Simulation summary

BaFe2S4 (I4/m), -1.5% uniaxial strain along [001], other dimensions held
functional: AM05
remark: doubtful: the average over energy may be far from the value at the Fermi level itself, and can even change the other way
density of states within about 0.2 eV of the Fermi level: 0.669 states/eV per atom

WRh (P4/mmm)
functional: PBE+SOC
density of states within about 0.2 eV of the Fermi level: 0.512 states/eV per atom
mean Fermi velocity: 7.001 10⁵ m/s

NbVSi2 (Pmmm)
functional: DFT (PBEsol)
density of states within about 0.2 eV of the Fermi level: 0.642 states/eV per atom
mean Fermi velocity: 4.944 10⁵ m/s

CsCl-type CoFe
functional: r2SCAN meta-GGA
density of states within about 0.2 eV of the Fermi level: 0.333 states/eV per atom
spin polarisation near the Fermi level: -15.35 %
largest spin moment on one atom: 3.091 μB
lab value: ordered moment = 3.05 μB (ordered CsCl type, for Fe, approximate)

Re6CdGeC2 (P4/mmm)
functional: MS2
density of states within about 0.2 eV of the Fermi level: 0.906 states/eV per atom

MoPI (P-6m2)
functional: r2SCAN+rVV10
density of states within about 0.2 eV of the Fermi level: 0.529 states/eV per atom
spin polarisation near the Fermi level: 45.95 %
largest spin moment on one atom: 1.678 μB

cubic double perovskite Ba2CaOsO6, at 3 GPa
functional: r2SCAN meta-GGA
density of states within about 0.2 eV of the Fermi level: 0.433 states/eV per atom
spin polarisation near the Fermi level: 99.93 %
largest spin moment on one atom: 0.885 μB

YCI, nanosheet
functional: DFT (PBE)
density of states within about 0.2 eV of the Fermi level: 0.303 states/eV per atom

Lu3LaB (Pm-3m)
functional: WC
density of states within about 0.2 eV of the Fermi level: 1.202 states/eV per atom

omega-phase Ti, at 8 GPa
functional: rev-vdW-DF2
remark: doubtful: the average over energy may be far from the value at the Fermi level itself, and can even change the other way
density of states within about 0.2 eV of the Fermi level: 0.955 states/eV per atom

AgCuIn2 (Pmm2), at 16 GPa
functional: DFT-LDA
density of states within about 0.2 eV of the Fermi level: 0.229 states/eV per atom
mean Fermi velocity: 9.892 10⁵ m/s

HgZnGaP2 (P2/m)
functional: DFT (PBE)
density of states within about 0.2 eV of the Fermi level: 0.338 states/eV per atom

ZnTiIr2 (Fm-3m), -2.4% biaxial strain in the (111) plane
functional: DFT-LDA
remark: doubtful
density of states within about 0.2 eV of the Fermi level: 0.093 states/eV per atom

Zn3As2 (Pn-3m), on the lattice of Zn3P2
functional: DFT (PBEsol)
density of states within about 0.2 eV of the Fermi level: 0.141 states/eV per atom

InAlNAs (R3m)
functional: MS2
remark: doubtful
density of states within about 0.2 eV of the Fermi level: 0.220 states/eV per atom
mean Fermi velocity: 8.399 10⁵ m/s

HfMoTiN3 (Imm2)
functional: DFT (PBE)
density of states within about 0.2 eV of the Fermi level: 0.401 states/eV per atom

TaW2Mo (P2/m), +2% uniaxial strain along [010]
functional: WC
density of states within about 0.2 eV of the Fermi level: 0.387 states/eV per atom
mean Fermi velocity: 7.686 10⁵ m/s

NbW6 (Fmmm), -3% uniaxial strain along [100]
functional: LAK
remark: doubtful: the k-mesh, or the interpolation on it, may be too coarse
density of states within about 0.2 eV of the Fermi level: 0.363 states/eV per atom

TiVO4 (Cmmm), +1% biaxial strain in the (010) plane
functional: DFT (PBEsol)
density of states within about 0.2 eV of the Fermi level: 0.502 states/eV per atom
spin polarisation near the Fermi level: 99.06 %
largest spin moment on one atom: 0.749 μB
energy relative to the unstrained cell: 3.736 meV/atom
mean in-plane stress, positive in tension: 5.858 GPa

Ti4Si3Ge (P2/m)
functional: PW91
density of states within about 0.2 eV of the Fermi level: 0.531 states/eV per atom

HfTiN2 (P-6m2), -3% biaxial strain in the (11-20) plane, other dimensions held
functional: DFT (PBE)
density of states within about 0.2 eV of the Fermi level: 0.221 states/eV per atom

cubic CaRuO3, on the lattice of SrRuO3
functional: rSCAN
density of states within about 0.2 eV of the Fermi level: 0.225 states/eV per atom
spin polarisation near the Fermi level: -65.07 %
largest spin moment on one atom: 1.527 μB

Ni4InGaZn2 (Pmmm)
functional: DFT (PBE)
density of states within about 0.2 eV of the Fermi level: 0.545 states/eV per atom

Ni4SiGe3 (Pm), +2.4% biaxial strain in the (010) plane, other dimensions held
functional: optB88-vdW
density of states within about 0.2 eV of the Fermi level: 0.356 states/eV per atom

LaSb2As3 (P-6m2), +1.5% biaxial strain in the (10-10) plane
functional: revPBE
remark: doubtful
density of states within about 0.2 eV of the Fermi level: 0.341 states/eV per atom

PdNi7 (P2/m)
functional: DFT (PBEsol)
density of states within about 0.2 eV of the Fermi level: 1.651 states/eV per atom
spin polarisation near the Fermi level: -78.73 %
largest spin moment on one atom: 0.675 μB

ZrSi4C3Ge2 (R3m), at 3 GPa
functional: GFN1-xTB (tight binding)
remark: doubtful: this method may have relaxed the cell to another structure than the given one
density of states within about 0.2 eV of the Fermi level: 0.446 states/eV per atom

Cr2CGe (P63/mmc), on the lattice of Ti2CGe
functional: DFT (PBEsol)
density of states within about 0.2 eV of the Fermi level: 0.762 states/eV per atom
spin polarisation near the Fermi level: 21.90 %
largest spin moment on one atom: 1.157 μB

NbWSi (P-62m)
functional: DFT (PBE)
remark: doubtful
density of states within about 0.2 eV of the Fermi level: 0.370 states/eV per atom

Ru2AsSe (Pmm2), on the lattice of Ru2AsS
functional: r2SCAN meta-GGA
density of states within about 0.2 eV of the Fermi level: 0.486 states/eV per atom
mean Fermi velocity: 3.847 10⁵ m/s

alpha-Mg, +2.25% uniaxial strain along [11-20]
functional: DFT (PBE)
density of states within about 0.2 eV of the Fermi level: 0.418 states/eV per atom

Mo2P3F3 (Cmmm), at 1.5 GPa
functional: DFT (PBE)
density of states within about 0.2 eV of the Fermi level: 0.395 states/eV per atom